Formula & Case & Method & Remark & Result \\
\hline
Al0.25Ga0.75N grown pseudomorphically on GaN(0001) & N atom (bonded to 4 Ga at 1.98 to 2.13 Å and 1 Al at 2.21 Å; 4.9 Å from the defect's centre; 1.2 Å into the Al0.25Ga0.75N from the interface at the Ga face (0001) of GaN) at an N vacancy (charge +3; 6.1 Å into the Al0.25Ga0.75N from the interface at the Ga face (0001) of GaN) in a stack & HSE06 ΔSCF & atoms' shifts narrowly missed their lab check; one small model of the interface; the alloy is an ordered stand-in; includes this model's interface dipole & shift in the nitrogen 1s core-electron binding energy from its mean inside the pristine GaN 1.23 eV \\
OH-terminated amorphous InGaZnO4 (6.9 OH nm⁻²) & N atom (in C8H23N2Si; bonded to 2 C and Si, and to Ga of the surface) of reacted SiH2(NEt2)2 (turned into C8H23N2Si (with H from the slab, on Ga and O)), coverage 0.43 × 10¹⁴ cm⁻² & r²SCAN ΔSCF on r²SCAN+rVV10 geometries & not checked against measurements; one small patch, and a learned potential made the glass; the surface is metastable, as it has a lower form; other products may be lower & ΔBE(N 1s) relative to N bonded to 2 C and Si in vapor-phase SiH2(NEt2)2 0.15 eV; initial-state part of the N 1s shift (relative to N bonded to 2 C and Si in gaseous SiH2(NEt2)2) 1.41 eV; final-state (screening) part of the N 1s shift (relative to N bonded to 2 C and Si in gaseous SiH2(NEt2)2) -1.26 eV \\